Computed values

PdCuZnAl, (110) film, about 11 Å thick, with Sn for the outermost Al; r²SCAN; calculated Eg: 0.00 eV